Calculated properties

| formula | space group | case | theory | remark | ΔEB(Li 1s) relative to Li_Ga (q = -2) [eV] |
|---|---|---|---|---|---|
| wurtzite GaN | P63mc, No. 186 | lithium–cadmium complex (Li(i)–Cd(Ga)), charge 0, atom: Li with 3 N at 1.95 to 1.97 Å, 5 Ga at 2.35 to 2.39 Å and 1 Cd at 2.40 Å, part of the defect | HSE06 ΔSCF on r2SCAN geometries | such values missed their lab check, which had only other elements | 3.46 |